Simulation summary

When ordered In0.5Ga0.5As in Cm, monoclinic is calculated with MACE-MPA-0 (machine-learned potential), the mean atomic volume is 27 Å^3/atom.
We ran PET-MAD-S 1.6+D3(BJ) (machine-learned potential) on CsPbBrCl2 in P4/mmm and found that its mean atomic volume is 38 Å^3/atom.